First-principles data

According to LAK on r2SCAN geometries, a Ga atom (neighbours O at 1.76, 1.77 and 1.80 Å; nearest metal Ga at 2.94 Å; 2.39 Å from the defect) at an O vacancy (charge +2; the missing O was bonded to 1 In, 1 Ga and 2 Zn; nearest metals Ga at 2.4 Å, In at 2.5 Å, Zn at 2.5 Å, Zn at 2.8 Å and Ga at 3.2 Å) in low-density a-InGaZnO4 model with ρ = 5.53 g·cm⁻³ (remark: such values missed their lab check; a learned potential made the glass) has a ⁷¹Ga NMR quadrupolar coupling parameter C_Q of 63.4 MHz and a ηQ of 0.20. According to ωB97M-V//r2SCAN+rVV10, the reaction O-H* + Hf(OiPr)4 → O-Hf(OiPr)3* + iPrOH (Hf(OiPr)4 = tetraisopropoxohafnium) on methylated amorphous SiO2 (a model of SiOCH), with 2.8 Si-CH3 and 1.4 OH per nm² (1.45 nm² cell) (remark: r2SCAN+rVV10 missed its lab check on barriers; one patch of a glass that a learned potential made; the slab may have a lower form) has an activation energy from the adsorbed state of 0.32 eV and an ETS − E(separated reactants) of -1.25 eV.